Relaxed structures from a DFT study of the reaction SiH3N(CH3)2* → SiH2N(CH3)2* + H* on Si-terminated Mo3Si(110) precovered with 5.9 I per nm²

They can include metastable forms and reference structures, such as a clean host or a free molecule. Learned potentials proposed many of the starting structures, and made any amorphous part.

A slab (I8Mo48Si24), relaxed in rev-vdW-DF2 with the first 32 atoms held:
80
Lattice="11.9807 0 0 -3.9936 11.2955 0 0 0 25" pbc="T T F"
Si 5.99 0 6
Si 9.984 1.412 6
Si 1.997 2.824 6
Si 5.99 4.236 6
Si -1.997 5.648 6
Si 1.997 7.06 6
Si 5.99 8.472 6
Si -1.997 9.884 6
Mo 0.499 0.706 6.865
Mo 3.494 0.706 6.865
Mo -0.499 3.53 6.865
Mo 8.486 3.53 6.865
Mo 4.493 6.354 6.865
Mo 7.488 6.354 6.865
Mo 0.499 9.178 6.865
Mo 3.494 9.178 6.865
Mo 7.987 0.706 7.729
Mo 5.99 2.118 7.729
Mo 3.994 3.53 7.729
Mo 1.997 4.942 7.729
Mo 0 6.354 7.729
Mo -1.997 7.766 7.729
Mo 7.987 9.178 7.729
Mo 5.99 10.589 7.729
Mo 1.498 2.118 8.594
Mo 10.483 2.118 8.594
Mo 6.489 4.942 8.594
Mo 9.485 4.942 8.594
Mo 2.496 7.766 8.594
Mo 5.491 7.766 8.594
Mo -1.498 10.589 8.594
Mo 1.498 10.589 8.594
Si 3.999 1.405 9.447
Si 7.988 2.815 9.435
Si -0.002 4.238 9.438
Si 3.986 5.646 9.438
Si 7.995 7.057 9.435
Si 3.992 9.886 9.44
Si -3.985 11.287 9.438
Si 0.001 8.472 9.451
Mo 9.429 0.619 10.319
Mo 6.547 0.78 10.325
Mo 5.43 3.446 10.312
Mo 2.568 3.602 10.319
Mo 1.423 6.28 10.323
Mo -1.421 6.45 10.341
Mo -2.542 9.082 10.332
Mo 6.556 9.258 10.318
Mo 2.002 0.716 11.124
Mo -0.002 2.115 11.117
Mo 9.984 3.534 11.118
Mo 7.981 4.934 11.105
Mo 5.983 6.346 11.122
Mo 3.996 7.769 11.1
Mo 0 10.586 11.146
Mo 1.99 9.168 11.161
Mo 7.601 2.29 12.111
Mo 0.355 4.785 12.123
Mo 3.643 5.072 12.116
Mo 8.323 7.59 12.12
Mo 4.363 10.435 12.138
Mo 7.588 10.768 12.113
Mo 4.373 1.978 12.166
Mo -0.338 7.945 12.274
Si 6.043 0.045 12.708
Si 9.976 1.357 12.691
Si 2.053 2.861 12.701
Si 5.948 4.145 12.671
Si -1.961 5.683 12.695
Si 2.003 7.004 12.692
Si 6.014 8.506 12.682
Si -2.001 9.841 12.686
I 8.649 2.305 14.824
I 0.589 3.647 14.787
I 3.429 6.063 14.793
I 8.524 6.5 14.786
I -3.292 10.691 14.809
I 4.758 1.003 14.871
I 4.791 9.627 14.85
I -0.043 8.164 15.026
